First-principles data

crystal & space group & case & method & remark & E$_{surf}$ [J m-2] \\
\hline
InSb$_{2}$Se (1 0 0) & P4/mmm & - & r2SCAN+rVV10 & - & 0.45 \\
NaSbI$_{4}$ (1 1 1) & P2/c & - & r2SCAN+rVV10 & - & 0.21 \\
ordered Ba$_{0.25}$Sr$_{0.75}$HfO$_{3}$ (1 0 1) & Pm & - & r2SCAN meta-GGA & - & 1.28 \\
cubic Laves phase ZrCo$_{2}$ (1 0 0) & - & - & r2SCAN meta-GGA & - & 2.35 \\
YRe2 & P63/mmc & (10-11) surface & r2SCAN+rVV10 & - & 2.72 \\
α-copper metavanadate (0 1 0) & - & - & r2SCAN+U+rVV10 & - & 1.03 \\
La$_{5}$CuBi$_{3}$ (10$\bar{1}$2) & P6$_{3}$/mcm & - & r2SCAN meta-GGA & perhaps lowered by a distortion & 0.77 \\
Mg$_{2}$CdTeSe$_{2}$ (1 1 0) & Cmc2$_{1}$ & - & r2SCAN meta-GGA & - & 0.37 \\
AgAu5Ge & P4/mmm & (001) surface & r2SCAN meta-GGA & - & 0.63 \\
La$_{3}$Ir$_{2}$ (11$\bar{2}$0) & R$\bar{3}$ & - & r2SCAN meta-GGA & - & 0.79 \\
ZnFeGe$_{2}$O$_{6}$ (0 1 0) & C2/c & - & r2SCAN meta-GGA & - & 0.77 \\
KZnAs (11$\bar{2}$2) & P6$_{3}$/mmc & - & r2SCAN+rVV10 & - & 0.65 \\
VSe$_{2}$I$_{2}$ (1 0 1) & C2/m & - & r2SCAN+D4 & - & 0.17 \\
Fe5Pd & Cmmm & (061) surface & r2SCAN meta-GGA & - & 2.21 \\
CaYIO$_{6}$ (0001) & P$\bar{3}$1c & - & r2SCAN meta-GGA & - & 0.59 \\
CaAcIn (21$\bar{3}$0) & P6$_{3}$/mmc & - & r2SCAN meta-GGA & - & 0.85 \\
Ba24RhSn7O40 & I-4 & (100) surface & r2SCAN meta-GGA & - & 0.94 \\
Zr$_{3}$PbC (0 1 1) & Cmcm & - & r2SCAN+rVV10 & - & 1.81 \\
Ag$_{2}$HgSiSe$_{2}$S$_{2}$ (2 0 $\bar{1}$) & C2 & - & r2SCAN meta-GGA & perhaps lowered by a distortion & 0.31 \\
RbZnP & P63/mmc & (11-23) surface & r2SCAN meta-GGA & - & 0.44 \\
Zr$_{2}$Au$_{3}$ (1 1 0) & P4/nmm & - & r2SCAN+rVV10 & - & 1.64 \\
Zr$_{2}$CoP (1 1 1) & P2$_{1}$/m & - & r2SCAN+rVV10 & - & 1.92 \\
scheelite-type YVO4 & I41/a & (211) surface & r2SCAN meta-GGA & - & 1.03 \\
Cu$_{3}$GeS$_{4}$ (1 0 2) & I$\bar{4}$2m & - & r2SCAN meta-GGA & - & 0.58 \\
CaMo2O4 & Fd-3m & (111) surface & r2SCAN+U & - & 1.61 \\
Ba$_{24}$Sn$_{7}$RuO$_{40}$ (2 2 $\bar{1}$) & C2 & - & r2SCAN meta-GGA & - & 0.62 \\
Sc3SnN & Pm-3m & (100) surface & r2SCAN meta-GGA & - & 1.19 \\
Sc$_{5}$As$_{4}$Te (10$\bar{1}$7) & P6$_{3}$/mmc & - & r2SCAN+rVV10 & - & 1.42 \\
Ta$_{4}$NiB (1 1 0) & P4/nbm & spin polarisation off & r2SCAN meta-GGA & - & 3.18 \\
Ca$_{15}$PbGe$_{16}$O$_{48}$ (1 1 0) & Cm & - & r2SCAN meta-GGA & - & 1.18 \\
NbPd$_{6}$Au$_{5}$ (0 2 1) & Cmmm & - & RPBE & - & 1.06 \\
Zr$_{2}$Tc (0 1 0) & Cmcm & - & r2SCAN meta-GGA & - & 2.11 \\